DFT results

Crystal; Symmetry; Functional; Formation enthalpy [eV/atom]
MoAl₅; P6₃22; r²SCAN; -0.27
SrCaPt; Pnma; HSE; -0.73
Sr₃Ga₂As₄; C2/c; r2SCAN+rVV10; -1.06
SrAg₂Si₂; I4/mmm; r²SCAN; -0.31
ThMn₄As₄; P2/m; r²SCAN; -0.65
KPH₂S₄; P2₁; r2SCAN+rVV10; -0.53
BaPdF₆; R-3m; r²SCAN; -2.61
LiLaPo₂; R-3m; r2SCAN+rVV10; -1.33
RaCaBi; I4/mmm; r2SCAN+rVV10; -0.96
NaRh2P2; I4/mmm; r²SCAN; -0.75
La₃Ru₄I; P-6m2; r2SCAN+rVV10; -0.41
YRhP; P-6m2; GGA-PBEsol; -1.28
SrCu₂O₂; I4₁/amd; HSE; -1.44
orthorhombic Bi₄Ti₃O₁₂; Aea2; r²SCAN; -2.29
KNaAs₂H₄; C2; r2SCAN+rVV10; -0.24
Pb₃MgNb₂O₉; C2/m; r²SCAN; -2.28
Zn₂P₂Se₆; C2/m; HSE06+D3; -0.39
RbBiF₄; P2₁/m; rev-vdW-DF2; -2.66
AcNiGe₂Si; I4mm; r²SCAN; -0.58
AgPbMgF5; Pm; r²SCAN; -2.64
BaSrCu₄; P6/mmm; r²SCAN; -0.01
Cd₃SiO₅; P-43m; HSE; -1.63
LiCa3NbN4; P-1; r²SCAN; -1.22
Si₂N₂ICl; P2₁; r2SCAN+rVV10; -1.16
In2Sn17; P1; r2SCAN+rVV10; 0.08
KNa₂Ag₂Cl₅; I4/mmm; GGA-PBEsol; -1.27
Cs₂MgCl₄; Pnma; r2SCAN+rVV10; -2.32
Tl₂BaS₂; R-3m; r²SCAN; -1.23
Cs₂MoO₂S₂; C2/c; r2SCAN+rVV10; -1.76
Y₃Se₄; Pm-3m; r2SCAN+rVV10; -2.09
Li2GeO3; Cmc21; PBE0; -2.04
NbP3; Pnma; r²SCAN; -0.53